[HSE] HfZrO₄ in P4̄m2: volume = 11.1 A^3/atom
[r²SCAN] SrScCl5 in P21/c: formation energy = -2.61 eV per atom
[r2SCAN+U] LiFeIn₄O₈ in F4̄3m: crystal density = 6.12 g/cm³
[GGA-PBE] Ti₆Ni₇Ge₆ in Cm, no spin: formation energy = -0.63 eV per atom
[r²SCAN] ZrAuAl in F4̄3m: formation energy = -0.66 eV per atom
[r2SCAN+rVV10] RbCaSb in P4/nmm: crystal density = 3.40 g/cm³, formation energy ΔE_cp relative to the most competing phases = -85 meV per atom, cohesive energy per atom = 2.94 eV per atom
[r²SCAN] CsEuTa₂O₇ in P4/mmm: calculated energy gap = 0.00 eV
[r²SCAN] Nb2Si in I4/mcm: volume = 16.3 A^3/atom